compound  space group  system  functional  result
ordered Mg₀.₅Cd₀.₅As₄  P-1  (1 1 0) face  r2SCAN+rVV10  surface energy 0.68 J/m²
Mg2Cr2S5  Pmc21  -  r2SCAN+rVV10  volume 18.2 Å³ per atom
orthorhombic lanthanum cuprate  -  transition: Néel  HSE06 fit to orders  mean-field Néel temperature by the fit to orders in HSE06 588 K; Curie-Weiss temperature by the fit to orders in HSE06 -713 K; magnon bandwidth by the fit to orders in HSE06 314 meV; magnon speed by the fit to orders in HSE06 120.6 km/s
gold gallium silicide Au₂GaSi₂  Pmm2  -  r²SCAN  density 8.83 g/cm³; energy above competing phases 221 meV/atom; cohesive energy 3.68 eV/atom; states at Fermi level 0.33 per eV per atom
lanthanum hafnium niobium oxide LaHfNbO₅  P3  -  r²SCAN  net moment 0.00 μB per atom
Ca3IrO6  P21/c  -  r²SCAN  largest atomic moment 1.17 μB; magnetisation 0.00 T; lead of parallel spins over the best other order -35 meV per magnetic atom
zirconium silicide ZrSi₆  Pmma  -  r²SCAN  energy of formation -0.06 eV per atom
yttrium hafnium silicide Y₂HfSi  Pbcm  -  r²SCAN  energy of formation -0.49 eV per atom
niobium vanadium nitride Nb₃V₂N₆  P6₃/mcm  (0001) face  r²SCAN  work function 3.64 eV
magnesium molybdenum oxide Mg₁₅Mo₄O₂₁  P6₃/mcm  -  r2SCAN+U  largest atomic moment 1.69 μB; magnetisation 0.00 T; lead of parallel spins over the best other order -417 meV per magnetic atom
AlTiTaN4  Imma  -  r²SCAN  net moment 0.00 μB per atom
barium magnesium oxide BaMg₄O₅  I-4  -  r²SCAN  volume 13.7 Å³ per atom
W₃Te₂S₁₂  P1  -  r2SCAN+D4  net moment 0.00 μB per atom
gallium tungsten nitride Ga₂WN₄  P3m1  -  r²SCAN  energy of formation -0.36 eV per atom
CaPd5C3  P-3  -  r²SCAN  energy of formation -0.19 eV per atom
FeGeAs  Pmn2₁  -  r²SCAN  lead of the best altermagnetic order over the best other -19.0 meV per magnetic atom